monoclinic Be2Ge2AsP3 in C2; AMSET without the carriers' screening of phonons (r2SCAN's bands fitted to HSE06's, with spin-orbit coupling); μh (p = 10¹⁹ cm⁻³, 300 K, AMSET) 147 cm2/V·s